Calculated properties

Calculations on a Ga atom (with a share of the trapped electrons; neighbours O at 1.90, 1.94 and 1.96 Å; nearest metal In at 2.65 Å; 4.07 Å from the defect) at interstitial H (charge -1; as a hydroxyl; nearest metals Ga at 2.3 Å, Ga at 2.4 Å, In at 2.7 Å, In at 2.8 Å and In at 3.0 Å) in amorphous In-Ga-Zn-O (In:Ga:Zn = 2:3:1) with LAK ΔSCF on r2SCAN geometries (remark: not checked against measurements; a learned potential made the glass; metals trap two of the electrons, and in HSE06 such forms are almost never as stable as charge +1; includes a lasting rearrangement of the glass; without the cell's charged background, about 0.2 eV higher per unit of positive charge) yield a Ga 2p chemical shift in binding energy, referenced to the average of all Ga sites in the defect-free film of -0.38 eV.

With r2SCAN, we obtain for brittle cleavage along a (111) sheet of Sc solutes occupying Rh lattice sites in cubic metallic rhodium (Rh) (space group Fm$\bar{3}$m) (4.0 Sc per nm² or 1 per 4 primitive cells of the plane, neutral cell, cut between atomic planes 2.19 Å apart) (remark: r2SCAN probably overstates the clean faces' magnetism) a normal traction T$_{n}$ at rigid opening δ = 2.2 Å of 5.36 GPa.

With binary-encounter-Bethe (BEB) theory on Hartree-Fock orbitals with an ωB97M-V threshold, we obtain for gaseous BCl3(NCMe) (name: (acetonitrile)trichloroboron) (remark: this method missed its lab check) a maximum total electron ionization cross section σ$_{max}$ of 17.1 Å².

Calculations on interstitial Cl in cubic AlGa$_{3}$P$_{4}$ (space group P$\bar{4}$3m) (an ordered alloy) with r2SCAN with HSE06 band edges (remark: a lower state may be missing) yield a highest thermodynamically stable charge state of 1 e and a lowest charge state that is stable of -1 e.

With rev-vdW-DF2, we obtain for O$_{3}$ on Ru(0001) with 1.3 hfac nm⁻² preadsorbed (1.59 nm² cell, hfac: hexafluoroacetylacetonate) (remark: this method missed its lab check on clean surfaces; an adsorbed state may be short-lived; only a state on top of the layer, and a chemisorbed one may have been missed; it may split as it lands) an adsorption energy (negative values indicate binding) of -0.22 eV.

With LAK on r2SCAN geometries, we obtain for a Ga atom (bonded to 4 O; 2.93 Å from the defect) at interstitial H (charge -1; as H on metal; nearest metals Ga at 1.6 Å, Ga at 2.0 Å, Ga at 2.9 Å, In at 3.0 Å and Zn at 3.3 Å) in amorphous In-Ga-Zn-O (In:Ga:Zn = 1:3:6) (remark: such values missed their lab check; a learned potential made the glass; usually not the lowest form at this charge) a ⁷¹Ga quadrupole coupling C_Q (eQV_zz/h) of -6.6 MHz.

With PBEsol, we obtain for the band of the symmetric N-C stretch of CH2 bonded to C and N (mixed with the rock of CH3 bonded to C; C-C stretch of CH3 bonded to C; one mode per cell) at the reacting site after the step O-H* + Hf(NEt2)4 → O-Hf(NEt2)3* + HNEt2 on α-cristobalite SiO2(101) with 4.9 single silanols per nm² (1.6 nm² cell) (remark: the product may have lower forms) a mean bond length ⟨r⟩ of the stretching bonds of 1.475 Å.

Calculations on a surface Ti atom (bonded to H and 9 Ti; 0.1 Å below the adsorbate-free surface's top heavy atom; one of 2 alike) beside the adsorbed product of the step SiH4 → SiH3* + H* on bare (0001)-oriented titanium surface (coverage 0.84 per nm²) with r2SCAN on r2SCAN+rVV10 geometries (remark: the product may have lower forms) yield a ground-state QTAIM charge of Ti of 0.00 e and an atoms-in-molecules (AIM) charge on Ti with the core vacancy present and its charge counted of -0.50 e.

Calculations on a Sn atom (in C6H18N3Sn; bonded to 3 N, and to 2 O of the surface) of the adsorbed product of the step O-H* + Sn(NMe2)4 → O-Sn(NMe2)3* + HNMe2 on hydroxylated monoclinic HfO2(-111), with 2.3 terminal OH and 2.3 bridging OH per nm² (coverage 0.76 per nm²) with r2SCAN on r2SCAN+rVV10 geometries (remark: the product may have lower forms) yield a ground-state QTAIM charge of Sn of 2.20 e, an atoms-in-molecules (AIM) charge on Sn with the core vacancy present and its charge counted of 2.42 e and a core-hole-induced increase in the adsorbate's Bader electron count (overestimates CT) of 0.30.

With r2SCAN+rVV10//rev-vdW-DF2, we obtain for the reaction Al(N(CH3)2)(Me-amd)* → Al(Me-amd)* + N(CH3)2* on Al-terminated Ni2Al3(10-11) (Me-amd: N,N'-dimethylacetamidinate) (remark: this method puts whole depositions too far uphill) a reaction energy E$_{rxn}$, non-interacting separate adsorbates of -0.26 eV.

With HSE06 on r2SCAN geometries, we obtain for an O atom (bonded to 2 In and 1 Ga; 3.85 Å from the defect) at an O vacancy holding one H (charge -1; as H on metal; the missing O was bonded to 1 In, 1 Ga and 1 Zn; nearest metals Zn at 1.5 Å, Ga at 1.8 Å, In at 2.0 Å, Ga at 2.7 Å and Zn at 3.5 Å) in amorphous In-Ga-Zn oxide (In:Ga:Zn = 2:1:1) (remark: such values missed their lab check; a learned potential made the glass; the structure isn't a minimum in HSE06; it may ionize in a larger cell; metals trap two of the electrons, and in HSE06 such forms are almost never as stable as charge +1) a ¹⁷O NMR quadrupolar coupling parameter C_Q of -5.27 MHz.

Calculations on an O dangling bond (backed by two Hf) (charge -1; 1.2 Å into the amorphous HfO2 from the interface; nearest its centre are O at 0.0 Å, Hf at 2.0 Å and Hf at 2.0 Å) in a stack of amorphous HfO$_{2}$ on single-layer MoS$_{2}$ with PBEsol on HSE06+D3(BJ) geometries (remark: atoms' shifts narrowly missed their lab check; one small model of the interface) yield a change in initial-state Hf 4f binding energy caused by the defect at one atom 3.6 Å from its centre of -0.21 eV, a change in initial-state Hf 4f binding energy caused by the defect at one atom 3.8 Å from its centre of -0.23 eV and a change in initial-state O 1s binding energy caused by the defect at one atom 3.9 Å from its centre of -0.31 eV.

Calculations on gaseous Mo(CO)5 (name: pentacarbonylmolybdenum) with binary-encounter-Bethe (BEB) theory on G0W0 levels//ωB97X-D3(BJ) (remark: not checked against measurements) yield a total electron-impact ionization cross section at 70 eV of 20.8 Å², a total electron-impact ionization cross section at 100 eV of 20.9 Å², a total electron-impact ionization cross section at 200 eV of 17.5 Å², a total electron-impact ionization cross section at 500 eV of 10.8 Å² and a total electron-impact ionization cross section at 1000 eV of 6.66 Å².

Calculations on thermal ALD of Ti5Si3 on Si/Ti-terminated Ti5Si3(0001) from Ti(CH3)2Cp2, then SiHCl3, then H2 (doses: 10 Pa for 2 s then 100 Pa for 10 s then 100 Pa for 10 s, with 5 s purges) with a mean-field microkinetic model on optB88-vdW//rev-vdW-DF2 (worse than guessing on published processes) (remark: this model missed its lab check; the model has no sink for the precursor's carbon, so any that stays limits growth; some by-products' volatility is assumed; saturation is unsure, as dense layers rebuild the surface; no growth of Ti5Si3, with solid TiCl3 favoured; that may be false, as this functional puts deposition too far uphill) yield a net Si atom uptake per ALD cycle at 100 °C of 0.00 atoms/nm² and a net Ti atom uptake per ALD cycle at 100 °C of 0.00 atoms/nm².

Calculations on a free-standing (111) slab, 3.01 nm thick, of tetragonal titanium monoaluminide (TiAl) (space group P4/mmm) (indices of the four-atom cell, 13 atomic layers, 300 K, current along [11-2]) with PBEsol on rescaled r2SCAN geometries (remark: not checked against measurements; functionals differ widely on its moments) yield a Sharvin conductance per unit width with E$_{F}$ shifted by -0.2 eV of 21.0 G₀/nm, a Sharvin conductance per unit width with E$_{F}$ shifted by -0.1 eV of 19.8 G₀/nm, a Sharvin conductance per unit width with E$_{F}$ shifted by +0.1 eV of 19.8 G₀/nm and a Sharvin conductance per unit width with E$_{F}$ shifted by +0.2 eV of 20.2 G₀/nm.

With LC-ωPBE-D3(BJ)/SMD//B3LYP-D4, we obtain for the aqueous cleavage of the Zr-O bond of Zr(OH)3-OZr(OH)3 (a cluster model of ZrO2) by H2PO4⁻ (3 further explicit waters, etchant at 1 mol/L, a path on which the metal first binds the new group) (remark: this method missed its lab check; includes the metal's uptake of water; the metal may hold too few waters; forms with a further bridge, which can be much lower, were left out) a ΔG(separated reactants → reactant complex) at 25 °C of -76.2 kJ mol⁻¹, a relative Gibbs energy of TS1 (Zr-O bond forming and H transfer, 25 °C, separated reactants taken as zero) of -71.5 kJ mol⁻¹, a Gibbs free energy of the second intermediate (bond intact, new non-water ligand on the metal) relative to the separated reactants at 25 °C of -88.4 kJ mol⁻¹, a ΔG‡ for Zr-O bond cleavage via TS3 measured from the separated reactants at 25 °C of -70.5 kJ mol⁻¹ and a Gibbs energy ΔG of the post-reactive complex relative to the reactants at infinite separation (25 °C) of -101.9 kJ mol⁻¹.

With r2SCAN+rVV10 on rescaled rev-vdW-DF2 geometries, we obtain for Mg in place of one Ni atom 2.0 Å below the ferromagnetic Ni(111) surface (remark: the same calculation in rev-vdW-DF2 missed its lab check on pure metals) a reaction energy for substituting Mg for Ni, consuming solid Mg and forming ferromagnetic solid Ni of -0.07 eV and a seg. energy (ref. like site at depth 4.0 Å, negative favors this site) of -0.21 eV.

Calculations on oxygen vacancy near the interface of (110)-oriented GaAs with HfO$_{2}$ (2.0 Å into the amorphous HfO2 from interface 1, the upper (110) face of GaAs against HfO2, at a site bonded to 3 Hf) with HSE06 (remark: one site in one model; the glass itself may hold the carrier; this method missed its lab check) yield a Fermi level position above the GaAs VBM where the stable charge state changes between 0 and -2 of 1.17 eV, a depth of the (0/-2) level below the GaAs conduction band minimum of 0.08 eV, a thermodynamic charge-state transition energy (0/-2) measured from the valence band top of amorphous HfO$_{2}$ of 4.63 eV and an E$_{c}$ − E(0/-2), amorphous HfO$_{2}$ of 0.93 eV.

With r2SCAN with HSE06 band edges, we obtain for interstitial N in tetragonal germanium oxide (remark: a lower state may be missing; the host's gap may be too narrow) a transition level (3+/+) above E$_{v}$ of 1.48 eV and a transition level (3+/+) below E$_{c}$ of 2.28 eV.

With r2SCAN+rVV10, we obtain for an F atom (bonded to Si of the surface; one of 3 alike) of reacted NF3 (split into N (on Si) and 3 × F (on Si)) on Si(100)-(2×1), with one NH2 and one H on each dimer, and every NH2 on the same side of the row (coverage 0.85 per nm²) (remark: other products may be lower) a distance from adsorbate F to the bonded surface Si atom of 1.62 Å and a perpendicular height above the outermost heavy atom of the adsorbate-free substrate of 0.7 Å.

Calculations on the second transition state in the aqueous cleavage of the Ga-P bond of Ga(OH)2(H2O)-PH2 (a cluster model of GaP) by H3PO4 (3 further explicit waters, etchant at 1 mol/L, a path on which the metal first binds the new group; at this point: H transfer) with B3LYP-D4/C-PCM yield a Ga–P_LG distance (LG: leaving group) of 2.370 Å and an imaginary frequency magnitude of 1109 cm^-1.

Calculations on Sn_5 on clean C54 TiSi$_{2}$(001) (lowest flat-lying form) with r2SCAN+rVV10 (remark: the thin slab distorts; the surface is metastable, as it has a lower form) yield a smallest Sn-Sn separation within the cluster of 2.98 Å, a closest contact with a surface Si atom of 2.60 Å, a Bader net charge on the supported cluster (positive = electron-deficient) of -0.19 e, a sum of the Hirshfeld spin moments of the cluster atoms of 0.0 μ_B and an energy to detach the cluster from the support with its shape held frozen (positive if bound) of 12.63 eV.

Calculations on the band of the skeletal bend at N bonded to two C and two Ir (mixed with the rock of CH3 bonded to N; the higher in wavenumber of 2 such; one mode per cell) at the reacting site after the step SiMe3* → SiMe2* + Me* (earlier: SiMe3(NMe2) dissociates at its bond to NMe2) on Ir(111) with no preadsorbed species (1.0 nm² cell) with rev-vdW-DF2 (remark: not checked against measurements; the product may have lower forms) yield an I$_{IR}$ per cell (E ⊥ surface) of 0.0 km/mol.

With PBEsol, we obtain for the band of the rock of CH3 bonded to N (the highest in wavenumber of 4 such; one mode per cell) at the reacting site after the step SiMe3(NMe2) → SiMe3* + NMe2* on bare Cu(100) (1.0 nm² cell) (remark: not checked against measurements; the product may have lower forms) an I$_{IR}$ per cell (E ⊥ surface) of 1.5 km/mol.

Calculations on an adsorbed bismuth cluster of 2 atoms on clean RuAl(110) (unreacted with the surface) with RPBE (remark: the same calculation in r2SCAN+rVV10 missed its lab check) yield an E(heaped or upright) − E(flat-lying) of 2.78 eV.

Calculations on the abstraction reaction ScBr$_{3}$ + GeH$_{3}$ → ScBr$_{2}$ + GeH$_{3}$Br in the gas phase with transition-state theory with Eckart tunneling on CCSD(T)//ωB97X-D3(BJ) (remark: not checked against measurements; in ωB97M-V at 300 °C it's limited by the products' separation, so only an upper bound; a lower saddle may exist; overstated, as the saddle lies below the reactants; its basis overbinds saddles with such heavy atoms, so the barrier is probably too low) yield a log10 rate constant (cm3 molecule-1 s-1, 100 °C, high-P limit) of -23.1, a log10 rate constant (cm3 molecule-1 s-1, 200 °C, high-P limit) of -20.2, a log10 rate constant (cm3 molecule-1 s-1, 300 °C, high-P limit) of -18.3 and a log10 rate constant (cm3 molecule-1 s-1, 400 °C, high-P limit) of -17.0.

Calculations on the reaction MoCp(CO)2(NO)* → Mo(cyclo[CCHCHCHCH])(CO)2(NO)* + H* on Mo(321) precovered with 10.8 NH per nm² (1.67 nm² cell) with harmonic transition-state theory on r2SCAN+rVV10//rev-vdW-DF2 (remark: the same calculation in rev-vdW-DF2 missed its lab check on clean surfaces' barriers; the barrier may be far too high, as the path may not begin at the reactant's lowest pose; may be too fast, as any rise to the separated fragments isn't counted) yield a common logarithm of the reaction probability per surface collision from the gas phase at 300 °C, layer blocking not included of 0.0.

Calculations on the aqueous cleavage of the Zn-Te bond of Zn(OH)(H2O)2-TeH (a cluster model of ZnTe) by HF (3 further explicit waters, etchant at 1 mol/L, a path on which the metal first binds the new group) with ωB97M-V/SMD//B3LYP-D4 (remark: this method missed its lab check; the change with temperature is unreliable; a structure keeps a stray imaginary mode; the metal has fewer neighbors than in many solids, so may react far more easily than its film; the metal may hold too few waters; ωB97M-V's barriers on metals are below measured ones) yield an overall free-energy barrier ΔG‡ (80 °C, largest climb from the reactants or any earlier minimum) of 43.7 kJ mol⁻¹ and a base-10 logarithm of the per-bond Eyring rate in s⁻¹ at 80 °C and an etchant concentration of 1 mol L⁻¹ of 6.4.

Calculations on MoO2Cl2 adsorbed on 4H-SiC(000-1), with one H on each top C atom (coverage 1.02 per nm², intact) with r2SCAN+rVV10 (remark: the gap nearly closes, so it's sensitive to the cell and method) yield a surface distortion energy of 0.00 eV, a distortion energy of the adsorbate, E$_{dist}$,ads of 0.00 eV, an E$_{int}$ between the deformed adsorbate and surface of -0.37 eV, an adsorption energy contribution from nonlocal vdW correlation of -0.27 eV, a ZPE change on adsorption of 0.00 eV and a highest harmonic vibrational frequency of the adsorbate of 1022 cm^-1.

Calculations on vacancy-mediated migration of Li in cubic ruthenium monosilicide (RuSi) (space group Pm$\bar{3}$m) (on Si's site, paired with a vacancy of Si, rich limits set by the pure elements or spontaneous vacancies, ignoring other compounds) with optB86b-vdW on r2SCAN geometries (remark: the same calculation in r2SCAN missed its lab check; may not be converged with the cell's size; diffusion in real samples may be far faster) yield an E$_{a}$ for diffusion, equilibrium c$_{v}$, Ru-rich of 2.49 eV and an E$_{a}$ for diffusion, equilibrium c$_{v}$, Si-rich of 3.09 eV.

With HSE06, we obtain for interstitially incorporated C close to where the Al$_{2}$O$_{3}$ film meets the 4H-SiC(0001) substrate (4.0 Å into the amorphous Al2O3 from interface 2, the C face, (000-1), of 4H-SiC against Al2O3, bonded to 1 Al + 2 O at charge +2, bonded to 5 Al at charge -4) (remark: one site in one model; the glass itself may hold the carrier; includes a wider rearrangement of the stack; its depth differs with its charge; this method missed its lab check) an E(0/-3) − E$_{V}$ in terms of the 4H-SiC valence band edge of 2.45 eV, a (0/-3) level below E$_{C}$ of 4H-SiC of 0.68 eV, a thermodynamic charge-state transition energy (0/-3) measured from the valence band top of amorphous Al$_{2}$O$_{3}$ of 4.53 eV and an E$_{c}$ − E(0/-3), amorphous Al$_{2}$O$_{3}$ of 0.91 eV.

Calculations on Ge(111) whose top Ge atoms each carry one Cl, after 21.7 O per nm² have adsorbed (1.25 nm² cell) with rev-vdW-DF2//r2SCAN+rVV10 (remark: a rebuilt layer, which a real surface needn't reach; r2SCAN+rVV10 missed its lab check on level shifts) yield an E$_{vac}$(modified) − E$_{vac}$(unmodified), each relative to the potential deep in the slab of -0.31 eV.